DFT results

Within DFT (r2SCAN), ruthenium dioxide [P4_2/mnm] (rutile type, tensile loading in the [001] direction, transverse and shear stresses relaxed) (remark: not checked against measurements; approximate; only a few wavevectors were tested) is found to have a σ_true at first loss of stability (by phonon softening) of 49.0 GPa and a tensile engineering strain at first instability of 13.3 %.